Simulation summary

Within PBEsol, a Sb substitutional on Ge in AgPdSrGe₂ [I-4m2, tetragonal] (1 out of 10) is found to have a near-Fermi-level density of states (DOS, window half-width ≈ 0.4 eV) of 0.424 states/eV per atom.
Within LDA, InY₃S [Cmcm, orthorhombic] is found to have a near-Fermi-level density of states (DOS, window half-width ≈ 0.4 eV) of 0.786 states/eV per atom.
Within PBEsol, WV₁₅ [Cmmm, orthorhombic] is found to have a near-Fermi-level density of states (DOS, window half-width ≈ 0.4 eV) of 1.538 states/eV per atom.
Within MS-PBEl, a substitutional Y dopant in α-Ta (doped with 3.12% yttrium) is found to have a near-Fermi-level density of states (DOS, window half-width ≈ 0.4 eV) of 1.305 states/eV per atom.
Within HSE06, a neutral Ga interstitial in In9GaSn2 [P4/mmm] (24-atom cell) (remark: doubtful: a label or description may not fit the structure that was computed) is found to have a near-Fermi-level density of states (DOS, window half-width ≈ 0.4 eV) of 0.401 states/eV per atom.
A neutral Cu-on-Ag antisite defect (12-fold site) in Cu₂Ag [C2/m, monoclinic] (36-atom simulation cell) was studied in r²SCAN+SOC, where its near-Fermi-level density of states (DOS, window half-width ≈ 0.4 eV) equals 0.295 states/eV per atom.
Zr substituting for Ca in CaLa5 [P4/mmm] (1 in 4) was studied in PBEsol, where its near-Fermi-level density of states (DOS, window half-width ≈ 0.4 eV) equals 1.503 states/eV per atom.
A neutral vacant Cu site (site 3 of 3) in ZnCu₂Sc₃ [P-3m1, trigonal] (36-atom simulation cell) was studied in HSE06, where its near-Fermi-level density of states (DOS, window half-width ≈ 0.4 eV) equals 0.568 states/eV per atom.
A neutral vacant Ag site (next to 10 Ag and 2 Pt) in Ag₇Pt [Fm-3m, cubic] (32-atom simulation cell) was studied in r2SCAN, where its near-Fermi-level density of states (DOS, window half-width ≈ 0.4 eV) equals 0.240 states/eV per atom.
Within r2SCAN, a substitutional As dopant in fcc Pd (1 out of 27) is found to have a near-Fermi-level density of states (DOS, window half-width ≈ 0.4 eV) of 1.497 states/eV per atom.
The neutral C interstitial in Cd₃Zr [Pm-3m, cubic] (32-atom simulation cell) was studied in HSE06, where its near-Fermi-level density of states (DOS, window half-width ≈ 0.4 eV) equals 0.535 states/eV per atom.
A neutral vacant In site (site 5 of 5) in In₅AgNi₂Pd₂ [P3m1, trigonal] (30-atom simulation cell) was studied in r²SCAN+rVV10, where its near-Fermi-level density of states (DOS, window half-width ≈ 0.4 eV) equals 0.483 states/eV per atom.